r²SCAN+U run on MnGe₂F₆ (P2₁/c, #14) finished: average on-site IFC (Mn) = 156 N/m, average on-site IFC (Ge) = 244 N/m, average on-site IFC (F) = 105 N/m
r²SCAN run on YCuSb₂ (P4/nmm, #129) finished: average on-site IFC (Y) = 84 N/m, average on-site IFC (Cu) = 52 N/m, average on-site IFC (Sb) = 109 N/m